Computed values

Within AM05, Na_{Hf} in HfSiO₄ (space group I4₁/amd, No. 141) (25% Na doping) is found to have a net μ_spin per cell of 2.992 μ_B and a largest local spin magnetic moment μ_spin of 0.383 μ_B.

Within PBE0@PBE, the (112̄0) surface of NaInSe₂ (space group R3̄m, No. 166) (9.9-Å-thick slab) is found to have a computed energy band gap of 2.56 eV.

Within hybrid DFT (HSE06), the (010) surface of MgCd₂Hg₂Te₅ (space group Imm2, No. 44) (6.9-Å-thick slab) is found to have a computed direct gap E_g,dir of 1.805 eV.

Within hybrid DFT (HSE06), the (100) surface of MgNb₂Ir₂ (space group P4/mbm, No. 127) (3.8-Å-thick slab) is found to have a near-Fermi-level density of states (DOS, window half-width ≈ 0.2 eV) of 0.921 states/eV per atom.

Within WC, the (100) surface of WPd3 (space group I4/mmm) (3.8 Å film) (remark: doubtful) is found to have a near-Fermi-level density of states (DOS, window half-width ≈ 0.2 eV) of 1.122 states/eV per atom.

Within DFT (r2SCAN), Ga_{Pt}× in Pt₃In₈Ga (space group Pm3̄m, No. 221) (24 atoms per supercell) is found to have an average displacement of first-nearest-neighbor atoms away from the defect site of 0.077 Å and a largest displacement magnitude among host-lattice atoms of 0.077 Å.

Nb₄Co₃IrPb₄ (space group P4̄3m, No. 215) was studied in HISS, where its electron band mass equals 0.59 m_0.

Within hybrid DFT (HSE06), the (112̄0) surface of NiAgCu₄Al₂ (space group R3m, No. 160) (6.2-Å-thick slab) is found to have a computed energy band gap of 0.00 eV.

The (101̄0) surface of AuRhO₂ (space group P6₃/mmc, No. 194) (13.3-Å-thick slab) was studied in DFT (r2SCAN), where its computed direct gap E_g,dir equals 0.497 eV.

Within HSE12s, the (11-20) surface of Zr2WVC4 (space group R3m) (4.7 Å film) is found to have a computed energy band gap of 0.00 eV.

Within HISS, the (100) surface of Cd2HgTe3 (space group Pmn21) (4.6 Å film) is found to have an ionization potential (IP) of 5.95 eV.

Within r2SCAN+SOC, Zn_{In} in InGa₂BAs₄ (space group R3m, No. 160) (sublattice concentration 1/4) is found to have a near-Fermi-level density of states (DOS, window half-width ≈ 0.4 eV) of 0.100 states/eV per atom.

Within optB86b-vdW, WAlO4 (space group C2/m) is found to have a computed largest E_g near the Fermi energy of 1.125 eV and a computed ε(lowest unoccupied) − ε(highest occupied) of 1.125 eV.

ScInCrO₆ (space group Fmm2, No. 42) was studied in DFT (r2SCAN), where its ρ_calc equals 4.723 g/cc, its average nearest-neighbour interatomic distance equals 1.877 Å, its average distance between In and its 6 nearest neighbours equals 2.184 Å and its average distance between Sc and its 6 nearest neighbours equals 2.149 Å.

Within DFT (r2SCAN), the (100) surface of TiSiC2 (space group P-4m2) (11.1 Å film) is found to have a computed direct gap E_g,dir of 0.746 eV.

Within DFT-PBEsol, the (100) surface of Sc₅GeTe₄ (space group I4/m, No. 87) (13.7-Å-thick slab) is found to have a work function of 3.32 eV.

S_{O} (5-fold site) in high-temperature hexagonal BaAl₂O₄ (sublattice concentration 1/24) was studied in DFT (r2SCAN), where its lattice parameter along the a axis equals 5.245 Å, its lattice parameter c equals 9.140 Å, its doped-site bond distance d_avg, averaged over the 2 nearest neighbours equals 2.238 Å and its lattice volume change on a per-atom basis equals 4.396 %.

AlIn₃Ge₄O₁₄ (space group R3̄m, No. 166) was studied in hybrid DFT (HSE06) (remark: doubtful: the cell and its end members may not have kept one structure), where its mixing enthalpy with respect to Fd3̄m In₂Ge₂O₇ and Fd3̄m Al₂Ge₂O₇ equals -6.088 meV atom⁻¹.

Within optPBE-vdW, Mn_{V} in TiVCl₆ (space group C2/m, No. 12) (sublattice concentration 1/4) is found to have a net μ_spin per cell of 1.999 μ_B and a largest local spin magnetic moment μ_spin of 4.294 μ_B.

A neutral Cu vacancy in CaAuCuGe2 (space group I-4m2) (25-atom cell, from the pure elements) was studied in r2SCAN+SOC, where its formation energy E_f equals 0.56 eV.

Within DFT (r2SCAN), Ca₅Bi₃ (space group P6₃/mcm, No. 193) is found to have a lattice parameter along the a axis of 9.210 Å and a lattice parameter c of 7.107 Å.

Within PBEsol+DMFT, V substituting for Cd in CdCN2 (space group R-3m) (6.25% V) is found to have a largest long-lived d-shell local moment in the paramagnetic state of 2.965 μ_B and a maximum instantaneous local moment of a d shell of 3.065 μ_B.

RbNbCl6 (space group R-3m) was studied in revPBE0+SOC (remark: doubtful: it relaxed to a cell whose proportions differ from the given one's by over 8%), where its computed largest E_g near the Fermi energy equals 4.155 eV, its computed ε(lowest unoccupied) − ε(highest occupied) equals 4.155 eV, its elastic stiffness c11 equals 1.12 GPa, its elastic stiffness c12 equals 0.72 GPa, its elastic stiffness c13 equals 2.56 GPa and its elastic stiffness c33 equals 16.33 GPa.

Within PET-MAD-S 1.6 (machine-learned potential), a sheet of Janus SnSSe (space group P3m1) (1 layer) (remark: doubtful: it includes the strain energy of another functional's geometry) is found to have a ΔH_f of -0.43 eV/atom.